Within OFR2, chromium substituting for tin in A15 V3Sn (1 out of 8) (remark: doubtful: it includes the strain energy of another functional's geometry) is found to have a substitutional energy of 0.41 eV.

Within PBEsol, BaLaPd2Ga2 (P-3m1) is found to have an incompressibility of 62 GPa.

Within PBEsol, a neutral carbon interstitial defect in Ba3 Na1 O9 Ru2 (P-3m1, trigonal) (30-atom simulation cell, with respect to the elemental phases) is found to have an E_form of 1.37 eV.

Within PBEsol, a (3 1 1)-oriented L12 Fe3Pt surface (Pm-3m, cubic) (t_film = 5.5 Å) is found to have a mean density of states in a window of roughly ±0.2 eV centred on EF of 1.117 states/eV per atom, a spin polarization near EF of -64.41 % and a highest spin moment of any atom of 2.970 μ_B.

a (0 1 0)-oriented Cd2 I7 Tl3 surface (Pbam, orthorhombic) (t_film = 14.7 Å) was studied in HSE06, where its ionization potential (IP) equals 6.23 eV.

Within PBEsol, a (1 0 0)-oriented Ca2 Cu1 Fe1 O3 Se1 surface (P4/nmm, tetragonal) (t_film = 5.7 Å) is found to have an average nearest-neighbour interatomic distance of 2.097 angstrom, a separation of the film's two opposite outermost atomic planes of 4.518 angstrom and a shortest interatomic distance d_min of 1.846 angstrom.

a (10-10)-oriented Mn3 Ni1 surface (P63/mmc, hexagonal) (t_film = 12.8 Å) was studied in r2SCAN, where its average nearest-neighbour interatomic distance equals 2.354 angstrom, its separation of the film's two opposite outermost atomic planes equals 11.27 angstrom and its shortest interatomic distance d_min equals 2.281 angstrom.

Within r2SCAN, VW2Ge3Si3 (I4mm) is found to have a mean density of states in a window of roughly ±0.4 eV centred on EF of 0.265 states/eV per atom.

Within r2SCAN, Cr1 In2 O6 Sc1 (R3, rhombohedral) is found to have a C44 of 89.65 GPa, a highest spin moment of any atom of 2.587 μ_B, a Poisson's ratio from the Hill-averaged bulk and shear moduli of 0.306, a polycrystalline longitudinal sound velocity of 7.068 km/s, an aggregate shear-wave velocity VS of 3.737 km/s and a Debye temperature from elastic constants of 549.1 K.

Within PBEsol, MgPb2SSe2 (P3m1) (remark: doubtful: the gap is so narrow that the bands may be inverted) is found to have an average electron effective mass of 0.23 m0.

Within HISS+SOC, a (11-20)-oriented slab of As2 Au1 Cs3 K2 (roughly 9 angstroms thick, using the ordered phase's crystallographic axes) is found to have an ionization potential (IP) of 2.43 eV.

MgInAlTe4 (I-4) was studied in PBEsol, where its calculated maximum gap around the Fermi energy equals 1.281 eV and its calculated occupied-unoccupied gap equals 1.281 eV.